Simulation summary

Calculations on defect chalcopyrite Ga2HgS4 with r2SCAN meta-GGA yield a high-frequency dielectric constant ε∞ (r2SCAN) of 6.07.
With r2SCAN meta-GGA, we obtain for BaAg2SiS4 (I-42m) a high-frequency dielectric constant ε∞ (r2SCAN) of 5.74.
With r2SCAN meta-GGA, we obtain for scheelite-type O4SiZr a high-frequency dielectric constant ε∞ (r2SCAN) of 4.23. Experiment gives O4SiZr (phase not stated) an electronic permittivity of 3.8 (refractive index squared).
Calculations on aluminate sodalite Al6O16Sr4W (No. 217) with r2SCAN meta-GGA yield a high-frequency dielectric constant ε∞ (r2SCAN) of 2.61.
Calculations on B6NaSi (No. 64) with r2SCAN meta-GGA yield a high-frequency dielectric constant ε∞ (r2SCAN) of 7.59.
Calculations on ZnBe3Te4 (R3m) with r2SCAN meta-GGA yield a high-frequency dielectric constant ε∞ (r2SCAN) of 7.11.
Calculations on wurtzite AlN (P63mc) with r2SCAN meta-GGA yield a high-frequency dielectric constant ε∞ (r2SCAN) of 4.20. When it is measured, the electronic permittivity is 4.6.
With r2SCAN meta-GGA, we obtain for Au2BaO4 (No. 88) a high-frequency dielectric constant ε∞ (r2SCAN) of 5.85.
With r2SCAN meta-GGA, we obtain for Cs3SnTe3 (C2/c) a high-frequency dielectric constant ε∞ (r2SCAN) of 4.87.
Calculations on AgCsS3Zr (No. 63) with r2SCAN meta-GGA yield a high-frequency dielectric constant ε∞ (r2SCAN) of 6.57.
With r2SCAN meta-GGA, we obtain for Be4CdTe5 (No. 44) a high-frequency dielectric constant ε∞ (r2SCAN) of 7.12.
With r2SCAN meta-GGA, we obtain for AlCNSi (No. 156) a high-frequency dielectric constant ε∞ (r2SCAN) of 5.35.
Calculations on Rb3BAs2 (Immm) with r2SCAN meta-GGA yield a high-frequency dielectric constant ε∞ (r2SCAN) of 4.24.
With r2SCAN meta-GGA, we obtain for C2F2O5 (No. 92) a high-frequency dielectric constant ε∞ (r2SCAN) of 2.17.
With r2SCAN meta-GGA, we obtain for NaSbSe2 (No. 166) a high-frequency dielectric constant ε∞ (r2SCAN) of 10.73.
Calculations on Al2O6Sr3 (No. 139) with r2SCAN meta-GGA yield a high-frequency dielectric constant ε∞ (r2SCAN) of 3.41.